Computed values

[mBEEF] triclinic Sn₅Pb₃O₁₂ (P1) (remark: doubtful: it includes the strain energy of another functional's geometry): formation energy from the elements = -1.32 eV atom⁻¹
[r²SCAN] LiMgBO3 (P-1): computed Eg (direct) = 5.783 eV
[optB86b-vdW] hexagonal Co₃Zn (P6̄m2): magnetic moment per atom = 1.05 Bohr magnetons per atom
[PBEsol] tetragonal ZrCoNiSi₂ (I4̄m2), -1% [001] uniaxial strain: electronic density of states near the Fermi level (within about 0.2 eV) = 0.678 states/eV per atom, spin polarization near the Fermi level = 8.14 %, largest local magnetic moment (spin contribution) = 0.420 Bohr magnetons, E_strain = 0.683 meV per atom, uniaxial stress (tension positive) = -1.975 GPa
[SevenNet-0 (machine-learned potential)] orthorhombic PtNiGeSi (Pmm2), under an applied pressure of 5 GPa: V/N = 13.6 Å^3/atom
[TM] cubic Ca₃GaO (Pm3̄m), +1.6% equibiaxial strain in (001), other strain components zero: electronic density of states near the Fermi level (within about 0.2 eV) = 0.677 states/eV per atom, E_strain = 1.936 meV per atom, mean in-plane stress σ∥ (positive = tensile) = 1.615 GPa
[LAK] orthorhombic GaAl₃N₃P (Amm2): computed energy gap = 0.29 eV
[r²SCAN] orthorhombic Pb₂GeSi₇ (Imm2): V/N = 23.7 Å^3/atom
[PBEsol] tetragonal V₂Ir₃Ga (P4/mmm) (remark: without LO-TO splitting): maximum zone-center phonon frequency (no LO-TO splitting) = 320 cm^-1
[HSE06] trigonal KInRuH₆ (P312): computed Eg (direct) = 3.331 eV, isotropic shear modulus μ (Hill approximation) = 17.02 GPa, Hill-averaged Young's modulus = 44.97 GPa, elastic tensor component C11 = 110.4 GPa, elastic tensor component C12 = 54.33 GPa, elastic tensor component C13 = 12.17 GPa
[r²SCAN] rhombohedral Ti₃NbC₄ (R3̄m): room-temperature resistivity = 21.4 μΩ·cm
[r2SCAN+D3(BJ)] kawazulite (Bi₂Te₂Se), strained +3.6% in shear between [112̄0] and [11̄00]: E_strain = 3.747 meV per atom, shearing stress (τ) = 1.013 GPa